Computed values

| compound | symmetry | system | theory | result |
|---|---|---|---|---|
| RhAu$_{5}$ | C2/m | - | N12 | mean atomic volume 16.7 Å3/atom |
| PbMg$_{2}$Zn$_{2}$SeTe$_{4}$ | Cm | keeping the HgMg$_{2}$Zn$_{2}$SeTe$_{4}$ lattice | PBEsol | direction-averaged hole mass m$_{h}$ (harmonic mean) 0.359 m0 |
| W$_{2}$Fe$_{3}$As | P6$_{3}$/mmc | 120° spin structure | PBEsol | mean nearest-neighbour distance 2.447 Å |
| SrSnZr$_{2}$O$_{6}$ | R3 | under 8 GPa | HSE06 | mean atomic volume 13.5 Å3/atom |
| PdCu$_{2}$Al$_{3}$ | P4/mmm | -1.6% equibiaxial strain in (001) | LDA | density of electronic states g(E) within roughly 0.2 eV on either side of the Fermi level 0.218 states/eV per atom |
| Cd$_{2}$GeSe$_{4}$ | I-42m | - | rev-vdW-DF2 | calculated minimum direct energy gap 1.306 eV |
| V$_{2}$Sn | I4/mmm | - | rSCAN | enthalpy of formation -0.09 eV per atom |
| C$_{5}$H$_{4}$I$_{2}$OS$_{2}$ | C2/c | - | optB86b-vdW | calculated minimum direct energy gap 1.940 eV |
| Ir$_{3}$Ag$_{4}$Cu | P2/m | keeping the Co$_{3}$Ag$_{4}$Cu lattice | rSCAN | density of electronic states g(E) within roughly 0.2 eV on either side of the Fermi level 0.950 states/eV per atom |
| FeRh$_{2}$Ga$_{3}$ | P4/mmm | - | r2SCAN | enthalpy of formation -0.44 eV per atom |
| K$_{2}$Pb$_{2}$AsP | R3m | - | PBEsol | m$_{e}$* 0.28 m0 |
| TaAsP | P2/c | +1.6% uniaxial strain along [010] | HSE06 | calculated electronic band gap 0.00 eV |